Computed values

According to MACE-MPA-0 (machine-learned potential), Hg₆SSe₄Te (P3m1) (on the lattice of Cd6SSe4Te) has an elastic constant C44 of 10.25 GPa, an isotropic Poisson ratio (VRH) of 0.376, a polycrystalline longitudinal elastic wave velocity vl of 2.789 km s⁻¹, a polycrystalline shear wave velocity of 1.244 km s⁻¹ and a Debye temperature (elastic) of 133.5 K.
According to LDA, BAs (P6₃/mmc) (remark: doubtful) has an elastic constant C44 of 6.95 GPa and an isotropic Poisson ratio (VRH) of 0.223. Experimentally, BAs (cubic, F-43m) has a Poisson's ratio of 0.22.
At the r2SCAN+rVV10 level, fcc Cu shows an elastic constant C44 of 97.54 GPa, an isotropic Poisson ratio (VRH) of 0.345, a polycrystalline longitudinal elastic wave velocity vl of 5.223 km s⁻¹, a polycrystalline shear wave velocity of 2.543 km s⁻¹ and a Debye temperature (elastic) of 378.6 K. When it is measured, the C44 is 75.7 GPa (single crystal, 298 K), the Poisson's ratio is 0.34 (isotropic), the longitudinal speed of sound is 4660 m/s (ultrasonic), the transverse speed of sound is 2250 m/s (polycrystal, ultrasonic) and the Debye temperature is 343 K (fcc).
According to rVV10, Al2NP (P-3m1) has an elastic constant C44 of 28.52 GPa.
According to GGA-PBE, InGaAlSb3 (P3m1) (remark: doubtful) has an elastic constant C44 of 21.82 GPa, an isotropic Poisson ratio (VRH) of 0.265, an estimated Vickers hardness (empirical correlation) of 3.558 GPa, a polycrystalline longitudinal elastic wave velocity vl of 3.873 km s⁻¹, a polycrystalline shear wave velocity of 2.190 km s⁻¹ and a Debye temperature (elastic) of 227.2 K.
According to SevenNet-0 (machine-learned potential), PtPdNi2 (I4/mmm) has an elastic constant C44 of 94.55 GPa, an isotropic Poisson ratio (VRH) of 0.373, a polycrystalline longitudinal elastic wave velocity vl of 4.699 km s⁻¹, a polycrystalline shear wave velocity of 2.112 km s⁻¹ and a Debye temperature (elastic) of 299.0 K.
According to MACE-MPA-0 (machine-learned potential), Mg₂SSe (P-4m2) has an elastic constant C44 of 26.60 GPa, an isotropic Poisson ratio (VRH) of 0.343, a polycrystalline longitudinal elastic wave velocity vl of 5.415 km s⁻¹, a polycrystalline shear wave velocity of 2.647 km s⁻¹ and a Debye temperature (elastic) of 301.8 K.
According to PET-OMat-S+D3(BJ) (machine-learned potential), Sb₂Te₃ (R-3m) has an elastic constant C44 of 22.54 GPa and an isotropic Poisson ratio (VRH) of 0.250.